Computed values

compound, space group, case, theory, result
Hf2Mn2N, Cmmm, -, DFT-r2SCAN, calculated energy band gap 0.00 eV
V3Co2Pt, P4/mmm, -, AM05, mean atomic volume 12.1 Å³ per atom
NbMn2Ga, Fm-3m, -, MACE-MPA-0 (machine-learned potential), B_0 173 GPa
MgTa2S4, Imm2, -, DFT-PBEsol, mean atomic volume 18.0 Å³ per atom
RuNiPtAl, F-43m, -, SOGGA, DOS near E_F (about ±0.2 eV) 1.433 states/eV per atom; average electron speed at the Fermi level 1.646 10⁵ m/s
La2NiGaO6, C2/m, spins alternating (110) planes, DFT-r2SCAN, D_calc 7.160 g/cc; mean NN distance 2.004 Å
Zn7STe6, R-3m, -, DFT-r2SCAN, mean atomic volume 22.5 Å³ per atom
HfZnBi, I4/mmm, -, DFT-r2SCAN, mean atomic volume 22.3 Å³ per atom
PdSn3, Cmce, +1% biaxial strain in the (001) plane, DFT-PBEsol, DOS near E_F (about ±0.4 eV) 0.374 states/eV per atom; E(ε) − E(0) 1.604 meV atom⁻¹; average in-plane stress (σ_xx + σ_yy)/2 (tensile > 0) 1.316 GPa
RuCo2NiAl4, P4/mmm, +1.2% biaxial strain in the (100) plane, DFT-r2SCAN, total magnetic moment per atom 0.11 Bohr magnetons per atom
TaPb2, Fddd, +3% uniaxial strain along [010], OFR2, calculated energy band gap 0.00 eV
Cd3Sn2Se2Te3, C2/m, -, DFT-PBEsol, D_calc 6.945 g/cc; mean NN distance 2.870 Å; lattice constant a 13.98 Å; b-axis length 4.270 Å; lattice constant c 10.34 Å; lattice angle β of the conventional cell 120.2 °